Calculated properties

Formula  Space group  Method  Density of states at the Fermi level [per eV per atom]
monoclinic WTi3B4  Pm, no. 6  r2SCAN  0.38
tetragonal Al2AuPdBa  P4/nmm, no. 129  r2SCAN  0.45
monoclinic Sn2CoZr2  C2/m, no. 12  r2SCAN  0.39
Na3Pd3Cd2  P-62m  r2SCAN  0.25
hexagonal SnNiMg2  P63/mmc, no. 194  r2SCAN  0.28
ScTa2NbC4  P2/m  r2SCAN  0.27
Mg3TiPd2  Fd-3m  r2SCAN  0.54
Na5Ce3S8  R-3m  r2SCAN  0.88
orthorhombic Ga4Co3Hf2  Fmmm, no. 69  r2SCAN  0.53
rhombohedral Zn2Li8Ge3  R-3c, no. 167  r2SCAN  0.098
orthorhombic Zn4RuMg  Immm, no. 71  r2SCAN  0.33
cubic GaZnAuPd  F-43m, no. 216  r2SCAN  0.28